Computed values

According to PET-OMat-S (machine-learned potential), NiRhZnSi (F-43m) (at 6 GPa) (remark: without LO-TO splitting) has a maximum zone-center phonon frequency (no LO-TO splitting) of 273 cm-1.
According to MACE-MPA-0+D3(BJ) (machine-learned potential), magnesium germanium nitride (R-3m) (remark: without LO-TO splitting) has a maximum zone-center phonon frequency (no LO-TO splitting) of 642 cm-1.
At the PET-MAD-S 1.6 (machine-learned potential) level, AlCu (Pmmn) (+3.6% biaxial strain parallel to (010), zero out-of-plane strain) (remark: without LO-TO splitting) shows a maximum zone-center phonon frequency (no LO-TO splitting) of 298 cm-1.
At the PBE+D3 level, α-tin monoxide ((001) biaxial strain, ε = +1.2%) (remark: without LO-TO splitting) shows a maximum zone-center phonon frequency (no LO-TO splitting) of 428 cm-1.